[r2SCAN] tungsten monocarbide (WC) (space group P-6m2), WC structure, uniaxial tensile stress along [2-1-10] superimposed on a constant 2 GPa hydrostatic tension, stress and strain measured from the hydrostatically prestressed state (remark: not checked against measurements): tensile σ_ideal (first true-stress peak) = 67.9 GPa, ε_eng at peak tensile stress = 25 %